First-principles data

When CaAlBO4 (I-4) is calculated with GGA-PBE, the total magnetic moment per atom is 0.00 Bohr magnetons per atom.
When BaTiO₃ (Cmc2₁, orthorhombic) is calculated with r2SCAN+U, the total magnetic moment per atom is 0.00 Bohr magnetons per atom.
We ran GGA-PBE on Ge₃Te₂Se (P3m1, trigonal) and found that its total magnetic moment per atom is 0.00 Bohr magnetons per atom.
We ran r²SCAN on Na₂NiSe₂ (C2/m, monoclinic) and found that its total magnetic moment per atom is 0.00 Bohr magnetons per atom.